## ordered In$_{0.75}$Al$_{0.25}$N (No. 6)
PET-OMat-S (machine-learned potential) results
bulk modulus: 133 GPa

## TaLi$_{2}$PO$_{6}$ (No. 83)
SevenNet-l3i5 (machine-learned potential) results
bulk modulus: 169 GPa

## CuCoW$_{8}$Si$_{2}$ (No. 89)
SevenNet-0 (machine-learned potential) results
bulk modulus: 297 GPa

## AlPdCuAg (No. 216), on the lattice of AgCuPdSn
PBEsol results
bulk modulus: 78 GPa

## ordered Ta$_{0.5}$Nb$_{0.5}$C (No. 123)
RPBE results
bulk modulus: 307 GPa

## Sn$_{3}$Ce (No. 221)
PBEsol results
bulk modulus: 72 GPa
expt.: bulk modulus 54 GPa

## Zn3Cd4SeTe6 (Cm)
PET-MAD-S 1.6 (machine-learned potential) results
bulk modulus: 42 GPa

## Si$_{7}$C (No. 215)
LDA results
bulk modulus: 114 GPa

## HfAl$_{2}$SrO$_{6}$ (No. 123)
PBE results
bulk modulus: 192 GPa

## ordered In$_{0.5}$Ga$_{0.5}$S (No. 187)
PBE+D3 results
bulk modulus: 35 GPa

## Al$_{2}$Ru$_{4}$NbTi (No. 166)
PBE results
bulk modulus: 220 GPa

## Li$_{3}$Ge (No. 225)
PBEsol results
bulk modulus: 35 GPa

## GaInSc$_{2}$S$_{6}$ (No. 146)
MACE-MPA-0 (machine-learned potential) results
bulk modulus: 80 GPa

## WMo2CrN4 (P3m1)
MACE-MPA-0 (machine-learned potential) results
bulk modulus: 409 GPa

## TiTaWAl9 (Fmm2)
PET-OMat-S (machine-learned potential) results
bulk modulus: 126 GPa

## AlRuTaTi (No. 47)
PBEsol results
bulk modulus: 191 GPa

## ordered TiSi$_{0.5}$Ge$_{0.5}$ (No. 51)
PET-MAD-S 1.6 (machine-learned potential) results
remark: doubtful: it relaxed to a cell whose proportions differ from the given one's by over 8%
bulk modulus: 88 GPa

## GaIn$_{2}$BiO$_{6}$ (No. 146)
PBE results
bulk modulus: 131 GPa

## GaCoFe$_{2}$ (No. 123)
PBE results
bulk modulus: 178 GPa

## Ge-I, at 8 GPa
GFN1-xTB (tight binding) results
bulk modulus: 109 GPa
expt.: Ge (4-coordinated, Fd-3m) at ambient pressure: bulk modulus 75 GPa

## MnSe (No. 225)
MACE-MPA-0 (machine-learned potential) results
remark: not the ground state
bulk modulus: 58 GPa

## AlGaPN (No. 25)
PBEsol results
bulk modulus: 121 GPa

## fcc Pd
PBE results
remark: doubtful
bulk modulus: 170 GPa
expt.: bulk modulus 193 GPa (compressibility)

## Hg2SSe (P3m1)
Stillinger-Weber (force field) results
bulk modulus: 59 GPa